Calculated properties

| formula | space group | system | theory | remark | result |
|---|---|---|---|---|---|
| MoCoNi2Si5 | Imm2 | (010) surface, 5.7 Å film | LDA | - | WF 4.72 eV |
| MgZrRh | P4/nmm | (100) surface, 9.7 Å film | PBEsol | - | WF 3.86 eV |
| intermetallic Sc<sub>4</sub>Pt<sub>2</sub>AgCu | #166 | neutral platinum monovacancy (V<sub>Pt</sub>), cell size N<sub>atoms</sub> = 32 | r2SCAN | - | average outward displacement of the defect's nearest neighbors 0.001 Å; maximum host-atom displacement Δr<sub>max</sub> 0.052 Å |
| ordered MgAs<sub>0.5</sub>P<sub>3.5</sub> | #1 | - | SCAN+rVV10 | - | energy at which optical absorption first reaches 10 per micrometre 2.423 eV; reflectivity R(λ = 589 nm) 31.90 %; refractive index at 589 nm 3.571; imaginary refractive index (589 nm) 0.286; refractive index at 193 nm 2.124; imaginary refractive index (193 nm) 2.696 |
| SrPd<sub>3</sub>P (strontium palladium phosphide) | #12 | - | r²SCAN-L | - | D(E) averaged from about 0.4 eV below to about 0.4 eV above E<sub>F</sub> 0.422 states/eV per atom |
| LaCuNiGe<sub>2</sub> (lanthanum copper nickel germanide) | #67 | silicon substituting for germanium (Si<sub>Ge</sub>) (5-fold site), 1 of 12 replaced | MS-PBEl | - | D(E) averaged from about 0.4 eV below to about 0.4 eV above E<sub>F</sub> 0.429 states/eV per atom |
| ordered CdS<sub>0.8</sub>Se<sub>0.2</sub> | #166 | - | MACE-MPA-0 (machine-learned potential) | - | lowest ω<sub>opt</sub>(Γ) (< 0 if imaginary) 40.38 cm^-1 |
| intermetallic NiCu<sub>2</sub>Sn<sub>4</sub>(0001) | #166 | film 8.8 angstroms in thickness | r2SCAN | - | D(E) averaged from about 0.2 eV below to about 0.2 eV above E<sub>F</sub> 0.626 states/eV per atom |
| BaMgO2 | P3121 | neutral Ba vacancy, 36-atom cell, from the pure elements | WC | doubtful: it includes the strain energy of another functional's geometry | formation energy 8.36 eV |
| PbMn<sub>2</sub>I<sub>6</sub> (lead manganese iodide) | #12 | ultrathin sheet, 2-layer slab | HSE12s | - | conduction band minimum below the vacuum level 3.04 eV |
| Ag<sub>2</sub>SeSiTe<sub>2</sub>(010) | #36 | film 7.4 angstroms in thickness | MACE-MPA-0 (machine-learned potential) | - | surface energy σ 0.13 J/m2 |
| AlLiP<sub>2</sub>S<sub>6</sub> | - | selenium substituting for phosphorus (Se<sub>P</sub>) in a sheet, 1 of 8 replaced | r2SCAN | doubtful | valence band maximum below the vacuum level 5.82 eV |
| ordered Mg<sub>0.875</sub>Zn<sub>0.125</sub>O | #8 | neutral magnesium monovacancy (V<sub>Mg</sub>) (site 6 of 7), cell size N<sub>atoms</sub> = 32 | HSE06 | - | average outward displacement of the defect's nearest neighbors 0.323 Å; maximum host-atom displacement Δr<sub>max</sub> 0.354 Å |
| Ca<sub>3</sub>Sc<sub>2</sub>HfAs<sub>6</sub> (calcium scandium hafnium arsenide) | #12 | neutral antisite hafnium on the arsenic sublattice (Hf<sub>As</sub>) (site 2 of 2), 36-atom supercell, elemental reference states | r2SCAN | - | formation energy 2.49 eV |
| Mn2Fe | C2/m | - | PBEsol | - | θ<sub>D</sub> from the mean sound velocity 668.4 K |
| intermetallic MgWRh<sub>2</sub> | #123 | - | PET-OMat-S (machine-learned potential) | - | average volume per atom 15.1 Å^3/atom |